DFT results

Q: What does HSE06-D3(BJ)//r2SCAN+rVV10 give for the etch step (*O)3SiF + HCl(g) + NH3(g) → (*O)2SiClF + *OH + NH3(g) (HCl breaking the Si-O back bond, with NH3 as the proton's relay) on α-cristobalite SiO2(101) at a single-silanol coverage of 4.9 groups/nm² (supercell cross-section 1.63 nm²) (remark: r2SCAN+rVV10 missed its lab check on barriers; a higher saddle may lie on the way; the saddle covers only a later part of the step)?
A: The E(TS) − E(separated reactants) is 0.19 eV.

Task: estimate the r2SCAN+rVV10 result for the reaction Zr-O + H2 → Zr-H + H-O of one molecule with one Zr-O bond in amorphous Zr2Al2O7 (at one 2 Å bond picked for a low product, with the attacked Zr bonded to 6 O, and the leaving O to 3 Zr at angles of 103° and 126° to the bond) (remark: barely checked against measurements; a learned potential made the glass; other bonds change too; probably about 0.2 eV too low, to judge by coupled cluster on molecules; the search is unsure in glasses with a metal; the attacked bond doesn't fully break).
Answer: relative TS energy ΔETS (w.r.t. the gas-phase reactant and guest-free glass) 1.21 eV

Q: What does r2SCAN+rVV10 give for the reaction Si-C + H2 → Si-H + H-C of one molecule with one Si-C bond in amorphous hydrogenated silicon carbonitride (a-SiCN:H) containing 21 at.% hydrogen (Si46N32C26H28 model) (lowest value found among bonds of this type) (remark: barely checked against measurements; the glass is a bond-switching model; this glass's gap and easiest reactions may be those of defects; probably about 0.2 eV too low, to judge by coupled cluster on molecules)?
A: The relative TS energy ΔETS (w.r.t. the gas-phase reactant and guest-free glass) is 1.37 eV.

Task: estimate the r2SCAN+rVV10 result for the reaction Si-CH3 + HBr → Si-Br + CH4 of one molecule with one Si-CH3 bond in Si30C10O55H30 supercell representing OSG (SiCOH) with 1 terminal methyl per 3 Si (for one 1.84 Å Si–C bond selected for low transition-state energy, attacked Si coordinated by 3 O and 1 C, leaving C by 3 H and 1 Si, at 111°, 111° and 111° to the breaking bond) (remark: barely checked against measurements; the glass is a bond-switching model; probably about 0.2 eV too low, to judge by coupled cluster on molecules).
Answer: relative TS energy ΔETS (w.r.t. the gas-phase reactant and guest-free glass) 1.31 eV and activation energy relative to the molecule's lowest-energy state next to the bond 1.71 eV

Q: What does r2SCAN on r2SCAN+rVV10 geometries give for the reaction Ga-O + NH3 → Ga-NH2 + H-O of one molecule with one Ga-O bond in InGaZnO4 (amorphous) (one reaction site chosen for a low transition state: 2 Å bond, attacked Ga 5-fold coordinated by O, leaving O linked to 2 Ga and 2 In, making angles of 93°, 100° and 121° with the bond) (remark: barely checked against measurements; a learned potential made the glass; other bonds change too; probably about 0.2 eV too low, to judge by coupled cluster on molecules; the search is unsure in glasses with a metal; the attacked bond doesn't fully break)?
A: The relative TS energy ΔETS (w.r.t. the gas-phase reactant and guest-free glass) is 0.61 eV.

Task: estimate the PBE0-D3(BJ) on r2SCAN+rVV10 geometries result for the reaction Si-O + HBr → Si-Br + H-O of one molecule with one Si-O bond in Hf2Si2O5N2 (amorphous) (for one 1.61 Å Si–O bond selected for low transition-state energy, attacked Si coordinated by 3 O and 1 N, leaving O by 2 Si, Si–O–Si angle 176°) (remark: barely checked against measurements; a learned potential made the glass; probably about 0.2 eV too low, to judge by coupled cluster on molecules; the search is unsure in glasses with a metal; the attacked bond doesn't fully break).
Answer: relative TS energy ΔETS (w.r.t. the gas-phase reactant and guest-free glass) 1.07 eV

Q: What does rev-vdW-DF2 on r2SCAN+rVV10 geometries give for the reaction Si-O + NH3 → Si-NH2 + H-O of one molecule with one Si-O bond in SiOₓ (amorphous, x = 1.5, cell formula Si44O66) (at a typical Si–O–Si linkage of 156°, breaking bond 1.63 Å, target Si bonded to 4 O, leaving O to 2 Si) (remark: barely checked against measurements; the glass is a bond-switching model; probably about 0.2 eV too low, to judge by coupled cluster on molecules)?
A: The relative TS energy ΔETS (w.r.t. the gas-phase reactant and guest-free glass) is 1.59 eV and the activation energy relative to the molecule's lowest-energy state next to the bond is 1.87 eV.

Q: What does r2SCAN+rVV10 give for the reaction Ge-S + H2S → Ge-SH + H-S of one molecule with one Ge-S bond in amorphous GeS2 (at one 2.22 Å bond picked as typical, with the attacked Ge bonded to 4 S, and the leaving S to 2 Ge at an angle of 106° to the bond) (remark: barely checked against measurements; a learned potential made the glass; probably about 0.2 eV too low, to judge by coupled cluster on molecules)?
A: The relative TS energy ΔETS (w.r.t. the gas-phase reactant and guest-free glass) is 1.00 eV and the activation energy relative to the molecule's lowest-energy state next to the bond is 1.42 eV.

Q: What does r2SCAN+rVV10 give for the reaction Y-O + NH3 → Y-NH2 + H-O of one molecule with one Y-O bond in Y2O3 (amorphous) (single representative site, r(Y–O) = 2.44 Å, 6 O on the attacked Y, 4 Y on the leaving O, angles to the bond 100°/106°/142°) (remark: barely checked against measurements; a learned potential made the glass; other bonds change too; probably about 0.2 eV too low, to judge by coupled cluster on molecules; the search is unsure in glasses with a metal; the attacked bond doesn't fully break; counted from a lower form of the glass)?
A: The relative TS energy ΔETS (w.r.t. the gas-phase reactant and guest-free glass) is 1.46 eV.

Q: What does HSE06-D3(BJ)//r2SCAN+rVV10 give for the etch step (*NH)2(*O)Si(OH) + HCl(g) → (*NH)2SiCl(OH) + *OH (HCl breaking the Si-O back bond) on NH2/OH/NH-terminated a-Si2N2O (1.7, 3.4 and 3.4 groups/nm², respectively) (Si site with initial bond lengths Si-O 1.62, 1.66 Å and Si-N 1.70, 1.73 Å, breaking the 1.66 Å bond, 1.18 nm² cell) (remark: r2SCAN+rVV10 missed its lab check on barriers; a higher saddle may lie on the way; its edge-sharing tetrahedra may be unusually reactive; one patch of a glass that a learned potential made; one site of one small amorphous model; the saddle covers only a later part of the step; the surface is metastable, as it has a lower form)?
A: The E(TS) − E(separated reactants) is 1.02 eV.

Task: estimate the rev-vdW-DF2 on r2SCAN+rVV10 geometries result for the reaction Si-N + CH3OH → Si-OCH3 + H-N of one molecule with one Si-N bond in amorphous SiOCN with 11% H (modelled as Si40O40N18C10H14) (at one 1.72 Å bond picked as typical, with the attacked Si bonded to 2 O and 2 N, and the leaving N to 3 Si at angles of 122° and 127° to the bond) (remark: barely checked against measurements; the glass is a bond-switching model; other bonds change too; probably about 0.2 eV too low, to judge by coupled cluster on molecules; the attacked bond doesn't fully break).
Answer: relative TS energy ΔETS (w.r.t. the gas-phase reactant and guest-free glass) 2.40 eV and activation energy relative to the molecule's lowest-energy state next to the bond 2.47 eV